Calculations on calcium magnesium titanium oxide (CaMgTi4O10) in Amm2 (under uniaxial strain of -1% in the [001] direction) with HSE06 (remark: doubtful) yield an electron effective mass of 1.25 m_e.